| crystal | space group | functional | result | expt. |
|---|---|---|---|---|
| Ti$_{3}$N$_{2}$O$_{3}$ | Cmcm | DFT (PBEsol) | ρ 4.031 g cm⁻³; mean nearest-neighbour (NN) spacing 1.954 angstrom; lattice parameter along the a axis 3.811 angstrom; b-axis length 9.703 angstrom; lattice constant c 9.786 angstrom; mean distance between the titanium site and the 6 closest atoms 1.998 angstrom | - |
| LaNi2B2C | I4/mmm | DFT (PBEsol) | ρ 7.051 g cm⁻³; mean nearest-neighbour (NN) spacing 1.886 angstrom; lattice parameter along the a axis 3.748 angstrom; lattice constant c 9.722 angstrom; mean distance between the lanthanum site and the 4 closest atoms 2.650 angstrom | a = 3.801 Å (298 K) |
| HfMoTi$_{2}$O$_{8}$ | P422 | DFT (PBE) | ρ 6.700 g cm⁻³; mean nearest-neighbour (NN) spacing 1.935 angstrom; lattice parameter along the a axis 5.037 angstrom; lattice constant c 4.866 angstrom; mean distance between the molybdenum site and the 8 closest atoms 2.149 angstrom | - |
| HfO$_{2}$ | P$\bar{3}$m1 | PBE+D3(BJ) | ρ 8.364 g cm⁻³; mean nearest-neighbour (NN) spacing 2.099 angstrom; lattice parameter along the a axis 3.227 angstrom; lattice constant c 4.633 angstrom; mean distance between the oxygen site and the 3 closest atoms 2.099 angstrom | HfO2 (tetragonal, P42/nmc): density = 10.1 g/cm³ |
| Rb2LiBiCl6 | P4/mmm | DFT (PBEsol) | ρ 3.295 g cm⁻³; mean nearest-neighbour (NN) spacing 2.778 angstrom; lattice parameter along the a axis 5.299 angstrom; lattice constant c 10.76 angstrom; mean distance between the rubidium site and the 17 closest atoms 3.918 angstrom | - |
| simple cubic Sn | - | DFT (PBE) | ρ 6.699 g cm⁻³; mean nearest-neighbour (NN) spacing 3.087 angstrom; lattice parameter along the a axis 3.087 angstrom; mean distance between the tin site and the 3 closest atoms 3.087 angstrom | Sn (β (white), I41/amd): density = 7.31 g/cm³ (293 K) |
| NaGaS2 | P-6m2 | PBE+D3(BJ) | ρ 2.721 g cm⁻³; mean nearest-neighbour (NN) spacing 2.465 angstrom; lattice parameter along the a axis 3.657 angstrom; lattice constant c 16.53 angstrom; mean distance between the sodium site and the 4 closest atoms 2.785 angstrom | - |
| Sr$_{2}$InNbO$_{6}$ | Fm$\bar{3}$m | r2SCAN meta-GGA | ρ 5.806 g cm⁻³; mean nearest-neighbour (NN) spacing 2.171 angstrom; lattice parameter along the a axis 8.183 angstrom; mean distance between the niobium site and the 6 closest atoms 1.972 angstrom | - |